Computed values

VInCs₂I₆ (C2/m) was studied in r2SCAN+U+rVV10, where its occupation n_5p per Cs atom equals 6.0, its centre of gravity of the occupied Cs 5p states with respect to the top of the valence band equals -8.33 eV, its occupation n_5s per In atom equals 1.8, its centre of gravity of the occupied In 5s states with respect to the top of the valence band equals -3.08 eV, its occupation n_5p per In atom equals 1.2 and its occupation n_3d per V atom equals 3.6. Within r2SCAN, alpha-MnAs is found to have an occupation n_3d per Mn atom of 5.5, a mean energy of the filled manganese 3d states measured from the Fermi level of -3.46 eV, an occupation n_4s per As atom of 1.8, a mean energy of the filled arsenic 4s states measured from the Fermi level of -11.51 eV, an occupation n_4p per As atom of 4.0 and a mean energy of the filled arsenic 4p states measured from the Fermi level of -3.65 eV. CrNiMg₆O₈ (P4/mmm) was studied in r2SCAN+U, where its occupation n_3d per Ni atom equals 8.3, its centre of gravity of the occupied Ni 3d states with respect to the top of the valence band equals -4.79 eV, its occupation n_3d per Cr atom equals 4.5, its centre of gravity of the occupied Cr 3d states with respect to the top of the valence band equals -2.93 eV, its occupation n_2p per O atom equals 5.4 and its centre of gravity of the occupied O 2p states with respect to the top of the valence band equals -5.66 eV. Within r2SCAN, Ag₂Ca₅Ba (Immm) is found to have an occupation n_5p per Ba atom of 6.0, a mean energy of the filled barium 5p states measured from the Fermi level of -14.71 eV, an occupation n_4d per Ag atom of 9.9 and a mean energy of the filled silver 4d states measured from the Fermi level of -5.00 eV.